{"compound": "Al/Sc-terminated L12 Al3Sc(210) with a flat, clean surface", "system": "primitive surface cell", "method": "PBEsol + Boltzmann transport", "remark": "the same calculation in r2SCAN missed its lab check on pure metals", "diffuse scattering fraction 1 - p (0 for specular scattering)": 0.632, "surface-scattering contribution to the resistivity–thickness product per surface, thick-film limit, averaged over current directions [μΩ cm nm]": 16.14, "resistivity increase due to surface scattering times film thickness, per surface, for thick films carrying current along [001] [μΩ cm nm]": 13.49, "resistivity increase due to surface scattering times film thickness, per surface, for thick films carrying current along [1-20] [μΩ cm nm]": 18.82, "surface diffuseness 1 − p of the unrelaxed structure (0 = fully specular)": 0.632, "slope of film resistivity versus inverse thickness per surface, thick-film limit, if surface scattering were fully diffuse [μΩ cm nm]": 25.53}
{"compound": "Al-terminated CsCl-type RuAl(100) with one adsorbed O atom per cell", "system": "142 Å² surface cell", "method": "LAK + Boltzmann transport", "remark": "the same calculation in r2SCAN missed its lab check on pure metals; a wider cell would probably scatter more", "diffuse scattering fraction 1 - p (0 for specular scattering)": 0.174, "dρ/d(1/t) per surface in the thick-film limit [μΩ cm nm]": 1.43, "diffuse scattering cross-section per defect, σ_diff [Å²]": 22.8, "increase in ρt over the clean surface, normalized to 1 defect per nm² [μΩ cm nm]": 1.87}
{"compound": "D513 Ni2Al3(11-20) under a thin melt-quenched Al2O3 layer", "system": "layer of 52 atoms per nm², mean of 2 samples, 135 Å² surface cell", "method": "PBEsol + Boltzmann transport", "remark": "the same calculation in r2SCAN missed its lab check on pure metals; a learned potential made the layer", "diffuse scattering fraction 1 - p (0 for specular scattering)": 0.749, "surface-scattering contribution to the resistivity–thickness product per surface, thick-film limit, averaged over current directions [μΩ cm nm]": 20.81, "resistivity increase due to surface scattering times film thickness, per surface, for thick films carrying current along [0001] [μΩ cm nm]": 23.28, "resistivity increase due to surface scattering times film thickness, per surface, for thick films carrying current along [1-100] [μΩ cm nm]": 18.34}
{"compound": "Ni-terminated δ-Ni2Si(100) with a flat, clean surface", "system": "cut with its top layer 0.63 Å above the next (Ni) layer, termination variant 1, primitive surface cell", "method": "PBEsol + Boltzmann transport", "remark": "the same calculation in r2SCAN missed its lab check on pure metals", "diffuse scattering fraction 1 - p (0 for specular scattering)": 0.570, "surface-scattering contribution to the resistivity–thickness product per surface, thick-film limit, averaged over current directions [μΩ cm nm]": 12.53, "resistivity increase due to surface scattering times film thickness, per surface, for thick films carrying current along [010] [μΩ cm nm]": 11.24, "resistivity increase due to surface scattering times film thickness, per surface, for thick films carrying current along [001] [μΩ cm nm]": 13.87, "surface diffuseness 1 − p of the unrelaxed structure (0 = fully specular)": 0.542, "slope of film resistivity versus inverse thickness per surface, thick-film limit, if surface scattering were fully diffuse [μΩ cm nm]": 21.96}
{"compound": "(110) surface of CuAl2 (θ) with one N atom per periodic cell adsorbed on its terminating Al plane", "system": "cut with its top layer 1.35 Å above the next (Al) layer, termination variant 1, 163 Å² surface cell", "method": "LAK + Boltzmann transport", "remark": "the same calculation in r2SCAN missed its lab check on pure metals", "diffuse scattering fraction 1 - p (0 for specular scattering)": 0.656, "surface-scattering contribution to the resistivity–thickness product per surface, thick-film limit, averaged over current directions [μΩ cm nm]": 8.81, "resistivity increase due to surface scattering times film thickness, per surface, for thick films carrying current along [001] [μΩ cm nm]": 7.90, "resistivity increase due to surface scattering times film thickness, per surface, for thick films carrying current along [1-10] [μΩ cm nm]": 9.73, "diffuse scattering cross-section per defect, σ_diff [Å²]": 43.1, "increase in ρt over the clean surface, normalized to 1 defect per nm² [μΩ cm nm]": 5.80}
{"compound": "Pd/Si-terminated Fe2P-type Pd2Si(0001) with 8.3 O atoms per nm², deposited at random and annealed", "system": "mean of 2 samples, cut with its top layer 1.75 Å above the next (Pd/Si) layer, termination variant 1, 145 Å² surface cell", "method": "r²SCAN + Boltzmann transport", "remark": "this method missed its lab check on pure metals", "diffuse scattering fraction 1 - p (0 for specular scattering)": 0.630, "dρ/d(1/t) per surface in the thick-film limit [μΩ cm nm]": 31.42}
{"compound": "Al-terminated D022 Al3Nb(101) with a flat, clean surface", "system": "cut with its top layer 0.88 Å above the next (Al) layer, termination variant 1, primitive surface cell", "method": "r²SCAN + Boltzmann transport", "remark": "this method missed its lab check on pure metals", "diffuse scattering fraction 1 - p (0 for specular scattering)": 0.481, "surface-scattering contribution to the resistivity–thickness product per surface, thick-film limit, averaged over current directions [μΩ cm nm]": 72.85, "resistivity increase due to surface scattering times film thickness, per surface, for thick films carrying current along [010] [μΩ cm nm]": 30.19, "resistivity increase due to surface scattering times film thickness, per surface, for thick films carrying current along [10-1] [μΩ cm nm]": 115.51, "surface diffuseness 1 − p of the unrelaxed structure (0 = fully specular)": 0.489, "slope of film resistivity versus inverse thickness per surface, thick-film limit, if surface scattering were fully diffuse [μΩ cm nm]": 151.43}
{"compound": "fcc Rh(100) roughened by a half-monolayer strip of its own atoms between two straight steps", "system": "step-step distance approx. 13.4 Å, in-plane cell area 72 Å²", "method": "r²SCAN + Boltzmann transport", "remark": "this method missed its lab check", "diffuse scattering fraction 1 - p (0 for specular scattering)": 0.628, "surface-scattering contribution to the resistivity–thickness product per surface, thick-film limit, averaged over current directions [μΩ cm nm]": 4.18, "Δρ_∥·t per surface in the large-thickness limit (current parallel to the steps, along [011]) [μΩ cm nm]": 3.48, "surface-scattering resistivity × thickness per surface of a thick film, for transport across the steps along [01-1] [μΩ cm nm]": 4.87}
{"compound": "Mo-terminated A15 Mo3Al(110) with a flat, clean surface", "system": "cut with its top layer 0.87 Å above the next (Mo) layer, termination variant 1, primitive surface cell", "method": "r²SCAN + Boltzmann transport", "remark": "this method missed its lab check on pure metals", "diffuse scattering fraction 1 - p (0 for specular scattering)": 0.215, "surface-scattering contribution to the resistivity–thickness product per surface, thick-film limit, averaged over current directions [μΩ cm nm]": 4.95, "resistivity increase due to surface scattering times film thickness, per surface, for thick films carrying current along [001] [μΩ cm nm]": 4.40, "resistivity increase due to surface scattering times film thickness, per surface, for thick films carrying current along [1-10] [μΩ cm nm]": 5.52, "surface diffuseness 1 − p of the unrelaxed structure (0 = fully specular)": 0.212, "slope of film resistivity versus inverse thickness per surface, thick-film limit, if surface scattering were fully diffuse [μΩ cm nm]": 23.09}
{"compound": "C54 TiSi2(001) roughened by 0.5 monolayer of its own atoms on random lattice sites", "system": "mean of 2 samples, 157 Å² surface cell, with a the shortest axis and c the longest", "method": "PBEsol + Boltzmann transport", "remark": "the same calculation in r2SCAN missed its lab check on pure metals; the bare face reconstructs in this cell", "diffuse scattering fraction 1 - p (0 for specular scattering)": 0.776, "surface-scattering contribution to the resistivity–thickness product per surface, thick-film limit, averaged over current directions [μΩ cm nm]": 12.79, "resistivity increase due to surface scattering times film thickness, per surface, for thick films carrying current along [100] [μΩ cm nm]": 14.86, "resistivity increase due to surface scattering times film thickness, per surface, for thick films carrying current along [010] [μΩ cm nm]": 10.72}
{"compound": "L12 Al3Li(111) with one adsorbed N atom per cell", "system": "111 Å² surface cell", "method": "PBEsol + Boltzmann transport", "remark": "the same calculation in r2SCAN missed its lab check on pure metals", "diffuse scattering fraction 1 - p (0 for specular scattering)": 0.762, "dρ/d(1/t) per surface in the thick-film limit [μΩ cm nm]": 10.77, "diffuse scattering cross-section per defect, σ_diff [Å²]": 8.5, "increase in ρt over the clean surface, normalized to 1 defect per nm² [μΩ cm nm]": 1.20}
{"compound": "D022 Al3Ta(112) with a flat, clean surface", "system": "primitive surface cell", "method": "PBEsol + Boltzmann transport", "remark": "the same calculation in r2SCAN missed its lab check on pure metals", "diffuse scattering fraction 1 - p (0 for specular scattering)": 0.685, "surface-scattering contribution to the resistivity–thickness product per surface, thick-film limit, averaged over current directions [μΩ cm nm]": 73.60, "resistivity increase due to surface scattering times film thickness, per surface, for thick films carrying current along [11-1] [μΩ cm nm]": 97.50, "resistivity increase due to surface scattering times film thickness, per surface, for thick films carrying current along [1-10] [μΩ cm nm]": 49.41, "surface diffuseness 1 − p of the unrelaxed structure (0 = fully specular)": 0.682, "slope of film resistivity versus inverse thickness per surface, thick-film limit, if surface scattering were fully diffuse [μΩ cm nm]": 107.43}